DFT results

We ran r2SCAN on hexagonal UOs3B2 (space group No. 191) and found that its unscreened plasma energy of free electrons is 3.07 eV, its least unscreened plasma energy over polarisations is 2.88 eV, its lowest plasmon is 18.16 eV, its sunlight absorbed by an opaque piece is 43 %, its daylight through a 10 nm film is 18 % and its width of hyperbolic range is 0.00 eV. We ran r2SCAN on La8PdSn2 (space group C2/m) and found that its unscreened plasma energy of free electrons is 2.10 eV, its least unscreened plasma energy over polarisations is 1.75 eV, its lowest plasmon is 11.30 eV, its plasmonic quality −ε1/ε2 at 633 nm is 0.20, its sunlight absorbed by an opaque piece is 40 % and its daylight through a 10 nm film is 25 %. When rhombohedral Nb4C3 (space group No. 160) is calculated with r2SCAN, the unscreened plasma energy of free electrons is 2.55 eV, the least unscreened plasma energy over polarisations is 2.22 eV, the lowest plasmon is 22.87 eV, the sunlight absorbed by an opaque piece is 43 %, the daylight through a 10 nm film is 22 % and the width of hyperbolic range is 0.00 eV. When monoclinic Rb5UO5 (space group No. 12) is calculated with r2SCAN+U, the unscreened plasma energy of free electrons is 1.43 eV, the least unscreened plasma energy over polarisations is 0.06 eV, the lowest plasmon is 1.27 eV, the interband onset is 3.36 eV, the width of clear window above plasmon is 2.10 eV and the sunlight absorbed by an opaque piece is 82 %. We ran r2SCAN+rVV10 on triclinic C20H20AsF6O4S12 (space group No. 2) and found that its unscreened plasma energy of free electrons is 0.59 eV, its least unscreened plasma energy over polarisations is 0.02 eV, its lowest plasmon is 0.58 eV, its width of clear window above plasmon is 2.14 eV, its sunlight absorbed by an opaque piece is 88 % and its daylight through a 10 nm film is 93 %. When tetragonal V5RuGa2 (space group No. 115) is calculated with r2SCAN, the unscreened plasma energy of free electrons is 2.72 eV, the least unscreened plasma energy over polarisations is 2.07 eV, the lowest plasmon is 20.07 eV, the plasmonic quality −ε1/ε2 at 633 nm is 0.02, the sunlight absorbed by an opaque piece is 37 % and the daylight through a 10 nm film is 15 %. We ran r2SCAN on tetragonal Pd5Ag2Sn (space group No. 139) and found that its unscreened plasma energy of free electrons is 3.34 eV, its plasmonic quality −ε1/ε2 at 633 nm is 0.49, its sunlight absorbed by an opaque piece is 33 %, its daylight through a 10 nm film is 25 %, its width of hyperbolic range is 0.00 eV and its mean interband ε2 from 800 to 2500 nm is 64. We ran r2SCAN on orthorhombic Ni5PtZn6 (space group No. 65) and found that its unscreened plasma energy of free electrons is 6.24 eV, its least unscreened plasma energy over polarisations is 5.31 eV, its lowest plasmon is 12.94 eV, its plasmonic quality −ε1/ε2 at 633 nm is 0.45, its sunlight absorbed by an opaque piece is 37 % and its daylight through a 10 nm film is 32 %. We ran r2SCAN+rVV10 on tetragonal Sr4Bi2N (space group No. 139) and found that its unscreened plasma energy of free electrons is 2.15 eV, its least unscreened plasma energy over polarisations is 1.73 eV, its lowest plasmon is 1.39 eV, its width of clear window above plasmon is 0.00 eV, its sunlight absorbed by an opaque piece is 70 % and its daylight through a 10 nm film is 82 %. We ran r2SCAN on Rh3Ir3Pt (space group R-3) and found that its unscreened plasma energy of free electrons is 6.40 eV, its least unscreened plasma energy over polarisations is 6.31 eV, its plasmonic quality −ε1/ε2 at 633 nm is 0.92, its sunlight absorbed by an opaque piece is 18 %, its daylight through a 10 nm film is 10 % and its width of hyperbolic range is 0.00 eV. When orthorhombic Mg2PdZn (space group No. 63) is calculated with r2SCAN, the unscreened plasma energy of free electrons is 6.07 eV, the least unscreened plasma energy over polarisations is 5.90 eV, the lowest plasmon is 11.79 eV, the plasmonic quality −ε1/ε2 at 633 nm is 0.98, the sunlight absorbed by an opaque piece is 26 % and the daylight through a 10 nm film is 27 %. We ran r2SCAN on tetragonal La2CuAu4Al3 (space group No. 115) and found that its unscreened plasma energy of free electrons is 4.20 eV, its least unscreened plasma energy over polarisations is 2.93 eV, its lowest plasmon is 11.63 eV, its plasmonic quality −ε1/ε2 at 633 nm is 0.35, its sunlight absorbed by an opaque piece is 36 % and its daylight through a 10 nm film is 31 %.